1. Ba2GaSn in Amm2: PBEsol bulk modulus B 27 GPa
2. PtRb2 in Fm-3m, No. 225: LDA bulk modulus B 19 GPa
3. Al2GeS in I-42d, No. 122: SG4 bulk modulus B 68 GPa
4. AsCa2Rh3 in R-3m, No. 166: HSE12s bulk modulus B 128 GPa